Simulation summary

Compound & Space group & Case & Method & Remark & VBM depth below vacuum [eV] & experimental value \\
\hline
orthorhombic Ge$_2$N$_2$O & Cmc2$_1$ & (010) surface, 8.8 Å thick film & HSE06@PBE & - & 7.5 & - \\
rhombohedral GaP (gallium phosphide) & R-3m & (0001) surface, 6.4 Å thick film & DFT (LDA) & - & 5.2 & GaP (F-43m): ionisation energy = 5.86 eV \\
monoclinic Na$_3$HF$_2$ & C2/m & (100) surface, 10.0 Å thick film & DFT-PBE & - & 4.5 & - \\
HfSeTe & - & sheet & LAK & doubtful & 4.7 & - \\
hexagonal NaAuSe & P6$_3$/mmc & (11-20) surface, 6.6 Å thick film & revPBE+D3 & - & 4.8 & - \\
CdGeAs2 & - & (110) film, about 8 Å thick (on the ordered crystal's own axes) & DFT-r2SCAN & - & 5.2 & - \\
OsSnS & Pmn21 & (100) surface, 6.1 Å film & PBE0@PBE & doubtful: the step to a band edge, which was taken from another method's bands, may not hold here & 5.1 & - \\
trigonal Sc$_2$InAl$_3$N$_6$ & P31m & (10-10) surface, 4.9 Å thick film & DFT-PBEsol & - & 4.4 & - \\
ordered Ga$_{0.5}$Al$_{0.5}$P & - & (11-20)-oriented film, around 8 Å thick, {110} surface in the parent cubic setting, substitutional Sb on the outermost P sites & DFT-PBEsol & - & 4.2 & - \\
wurtzite indium antimonide & P6$_3$mc & (11-20) surface, 4.5 Å thick film & DFT (LDA) & - & 5.2 & InSb (F-43m): ionisation energy = 4.8 eV (photoemission threshold) \\
GeH (germanium monohydride) & - & neutral Ge-site vacancy (VGe) in a sheet, supercell size: 36 atoms & rev-vdW-DF2 & - & 4.6 & - \\
rhombohedral Sb$_2$Se$_2$Te & R3m & ultrathin sheet, thickness of 2 layers & DFT (LDA) & doubtful & 5.8 & - \\